| formula | method | remark | result |
|---|---|---|---|
| hexagonal SrIn₂P₂(0001) on rhombohedral aluminum fluoride (011̄2) | r²SCAN+rVV10 with HSE06 band edges | - | valence band offset of SrIn₂P₂ with respect to AlF₃ 7.28 eV; conduction band offset of SrIn₂P₂ with respect to AlF₃ -2.47 eV |
| pyrochlore gadolinium stannate (110) on fluorite calcium fluoride (110) | r²SCAN+rVV10 with HSE06 band edges | 4f levels left out | valence band offset of Gd₂Sn₂O₇ with respect to CaF₂ 2.32 eV; conduction band offset of Gd₂Sn₂O₇ with respect to CaF₂ -2.61 eV |
| I-42d CuInTe2(110) on P-4m2 InGaSb2(100) [zincblende (110)] | r²SCAN+rVV10 with dielectric-dependent hybrid r²SCAN band edges | not checked against measurements | valence band offset of CuInTe₂ with respect to InGaSb₂ -0.31 eV; conduction band offset of CuInTe₂ with respect to InGaSb₂ 0.41 eV |
| tetragonal zinc germanium arsenide (100) on cubic magnesium aluminate (100) | r²SCAN+rVV10 with HSE06 band edges | - | valence band offset of ZnGeAs₂ with respect to MgAl₂O₄ 3.96 eV; conduction band offset of ZnGeAs₂ with respect to MgAl₂O₄ -2.29 eV |
| F-43m CdSe(100) on I-42d ZnSnSb2(100), fit 3 | HSE06 | not checked against measurements | valence band offset of CdSe with respect to ZnSnSb₂ -1.20 eV; conduction band offset of CdSe with respect to ZnSnSb₂ -0.17 eV |
| orthorhombic germanium monosulfide (100) on rhombohedral magnesium cyanamide (112̄0) | r²SCAN+rVV10 with HSE06 band edges | - | valence band offset of GeS with respect to MgCN₂ 0.96 eV; conduction band offset of GeS with respect to MgCN₂ -2.37 eV |
| orthorhombic magnesium heptaboride (011) on silicon carbide (110) (F4̄3m) | r²SCAN+rVV10 with HSE06 band edges | - | valence band offset of MgB₇ with respect to SiC 1.00 eV; conduction band offset of MgB₇ with respect to SiC 0.93 eV |
| tetragonal cadmium tin arsenide (100) on tetragonal AlInAs₂(001) [zincblende (100)], fit 4 | r²SCAN+rVV10 | not checked against measurements | valence band offset of CdSnAs₂ with respect to AlInAs₂ 0.16 eV; conduction band offset of CdSnAs₂ with respect to AlInAs₂ -0.97 eV |